Simulation summary

Calculations on BiLaSe (P4/nmm, no. 129) with r2SCAN+rVV10 yield an energy of formation of -1.68 eV per atom.

Calculations on MoO6Ta2 (P-31m, no. 162) with r2SCAN+U+rVV10 yield an energy of formation of -2.71 eV per atom.

Calculations on Co7Si4Ti4 (P4_2/nmc, no. 137) with r2SCAN yield an energy of formation of -0.68 eV per atom.

Calculations on Ba2F2K2Nb10O17Zr2 (I4/mmm, no. 139) with r2SCAN yield an energy of formation of -2.77 eV per atom.